Simulation summary

tetragonal NbOsMg2K4O6F6 in I4/mmm by DFT-HSE06 => computed band gap 2.0 eV
triclinic WNiCu2S5 in P1 by r²SCAN+rVV10 => computed band gap 0.0 eV
orthorhombic AlHfB4 in Pbam by DFT-r2SCAN => computed band gap 0.0 eV
monoclinic ScY3P4 in C2/m by DFT-HSE06 => computed band gap 0.0 eV
orthorhombic Al12La5 in Immm by DFT-r2SCAN => computed band gap 0.0 eV
triclinic ZrFeO4 in P1 by r²SCAN+U => computed band gap 0.4 eV
hexagonal Al3Be6Mg2CaN9 in P6_3 by DFT-HSE06 => computed band gap 4.5 eV
monoclinic ZrPb3O5 in P2/c, ISPIN = 1 by r²SCAN+rVV10 => computed band gap 1.6 eV
Na2ZrO3 in C2/c by DFT-HSE06 => computed band gap 6.2 eV
monoclinic La2O8N4 in C2/m by r²SCAN+U => computed band gap 3.6 eV
rhombohedral In2PtTe5 in R-3m by HSE06+D3 => computed band gap 0.0 eV
rhombohedral Be4SiC3 in R-3m by DFT-HSE06 => computed band gap 1.9 eV
Sn2C in P-6m2, no spin by DFT-r2SCAN => computed band gap 0.0 eV
monoclinic ZrAl2S5 in C2/c by r²SCAN+rVV10 => computed band gap 1.2 eV
monoclinic Cu4I3Br in Cm by DFT-r2SCAN => computed band gap 0.9 eV
monoclinic Ta2O3I4 in C2/m by r²SCAN+D4 => computed band gap 1.1 eV
triclinic Fe5Cd4CsS12 in P1 by DFT-HSE06 => computed band gap 2.2 eV
hexagonal ZnMg3O4 in P-6m2 by DFT-HSE06 => computed band gap 4.1 eV
Pb2S in P63/mmc by r²SCAN+rVV10 => computed band gap 0.0 eV
monoclinic NbZrCuO5 in P2_1/c, ISPIN = 1 by r²SCAN+rVV10 => computed band gap 1.6 eV
monoclinic AuCuFe2P2 in Cm by r²SCAN+rVV10 => computed band gap 0.0 eV
monoclinic BiNa2KO4 in P2/c by DFT-HSE06 => computed band gap 2.6 eV
monoclinic WAlO5 in P2_1/c by r²SCAN+rVV10 => computed band gap 0.0 eV
ZrC2N4 in P21/c by r²SCAN+rVV10 => computed band gap 1.3 eV